Simulation summary

Zr21S8 [I4/m]
functional: r²SCAN
mean Bader charge on zirconium atoms: 0.62 e
mean Bader charge on sulfur atoms: -1.64 e

TaW3B4 [Pmm2]
functional: r²SCAN
mean Bader charge on tantalum atoms: 1.33 e
mean Bader charge on tungsten atoms: 0.74 e
mean Bader charge on boron atoms: -0.88 e

Y4PuSe5 [Immm, orthorhombic]
functional: r²SCAN
mean Bader charge on yttrium atoms: 1.71 e
mean Bader charge on plutonium atoms: 1.31 e
mean Bader charge on selenium atoms: -1.63 e

C12H15ClN2OS [P-1, triclinic]
functional: r2SCAN+rVV10
mean Bader charge on carbon atoms: 0.20 e
mean Bader charge on hydrogen atoms: 0.09 e
mean Bader charge on oxygen atoms: -1.20 e
mean Bader charge on nitrogen atoms: -1.18 e
mean Bader charge on sulfur atoms: 0.10 e
mean Bader charge on chlorine atoms: -0.26 e

Ba2NiCuP2 [P-6m2, hexagonal]
functional: r²SCAN
mean Bader charge on barium atoms: 1.27 e
mean Bader charge on nickel atoms: -0.16 e
mean Bader charge on copper atoms: 0.00 e
mean Bader charge on phosphorus atoms: -1.19 e

ZrO(SO4) [Pnma, orthorhombic]
functional: r²SCAN
mean Bader charge on zirconium atoms: 2.76 e
mean Bader charge on sulfur atoms: 4.18 e
mean Bader charge on oxygen atoms: -1.39 e

C14H2F10N2 [P21/c]
functional: r2SCAN+rVV10
mean Bader charge on carbon atoms: 0.57 e
mean Bader charge on hydrogen atoms: 0.12 e
mean Bader charge on nitrogen atoms: -0.80 e
mean Bader charge on fluorine atoms: -0.66 e

Ca4RhZn3 [Pmm2, orthorhombic]
functional: r²SCAN
mean Bader charge on calcium atoms: 1.31 e
mean Bader charge on rhodium atoms: -1.84 e
mean Bader charge on zinc atoms: -1.13 e

La2Fe3Al9 [C2/c, monoclinic]
functional: r²SCAN
mean Bader charge on lanthanum atoms: 1.18 e
mean Bader charge on iron atoms: -1.70 e
mean Bader charge on aluminum atoms: 0.31 e

TlIF6 [R-3m, rhombohedral]
functional: r²SCAN
mean Bader charge on thallium atoms: 0.95 e
mean Bader charge on iodine atoms: 3.10 e
mean Bader charge on fluorine atoms: -0.67 e

LaC6N9 [Cmcm, orthorhombic]
functional: r²SCAN
mean Bader charge on lanthanum atoms: 2.32 e
mean Bader charge on carbon atoms: 1.79 e
mean Bader charge on nitrogen atoms: -1.45 e

NbPt2Cu [I4/mmm, tetragonal]
functional: r²SCAN
mean Bader charge on niobium atoms: 1.58 e
mean Bader charge on platinum atoms: -0.84 e
mean Bader charge on copper atoms: 0.09 e

TaCoRuIr [Pmmm]
functional: r²SCAN
mean Bader charge on tantalum atoms: 1.53 e
mean Bader charge on cobalt atoms: 0.01 e
mean Bader charge on ruthenium atoms: -0.44 e
mean Bader charge on iridium atoms: -1.10 e

Cu7As [Fm-3m, cubic]
functional: r²SCAN
mean Bader charge on copper atoms: 0.05 e
mean Bader charge on arsenic atoms: -0.34 e

Ca2LaRuO6 [Pc, monoclinic]
functional: r²SCAN
mean Bader charge on calcium atoms: 1.58 e
mean Bader charge on lanthanum atoms: 2.14 e
mean Bader charge on ruthenium atoms: 2.13 e
mean Bader charge on oxygen atoms: -1.24 e

Fe3Co5 [I4mm]
functional: r²SCAN
mean Bader charge on iron atoms: 0.18 e
mean Bader charge on cobalt atoms: -0.11 e

Cs2TlPu3O12 [C2/m, monoclinic]
functional: r2SCAN+U
mean Bader charge on cesium atoms: 0.92 e
mean Bader charge on thallium atoms: 1.61 e
mean Bader charge on plutonium atoms: 2.75 e
mean Bader charge on oxygen atoms: -0.97 e

YMg7 [P-6m2, hexagonal]
functional: r²SCAN
mean Bader charge on yttrium atoms: -1.80 e
mean Bader charge on magnesium atoms: 0.26 e

NiCo4S8 [F-43m, cubic]
functional: r²SCAN
mean Bader charge on nickel atoms: 0.61 e
mean Bader charge on cobalt atoms: 0.76 e
mean Bader charge on sulfur atoms: -0.46 e

MnPtAu6 [C2/m, monoclinic]
functional: r²SCAN
mean Bader charge on manganese atoms: 1.11 e
mean Bader charge on platinum atoms: -0.15 e
mean Bader charge on gold atoms: -0.16 e

Ag2AuAsSe4 [I-4, tetragonal]
functional: r2SCAN+rVV10
mean Bader charge on silver atoms: 0.34 e
mean Bader charge on gold atoms: 0.05 e
mean Bader charge on arsenic atoms: 0.62 e
mean Bader charge on selenium atoms: -0.34 e

Cr3Te2S2 [C2/m, monoclinic]
functional: r²SCAN
mean Bader charge on chromium atoms: 1.17 e
mean Bader charge on tellurium atoms: -0.73 e
mean Bader charge on sulfur atoms: -1.03 e

CsCl-type CeHg
functional: r²SCAN
mean Bader charge on cerium atoms: 1.31 e
mean Bader charge on mercury atoms: -1.31 e

Sc8Fe2Au [C2/m, monoclinic]
functional: r²SCAN
mean Bader charge on scandium atoms: 1.17 e
mean Bader charge on iron atoms: -3.13 e
mean Bader charge on gold atoms: -3.11 e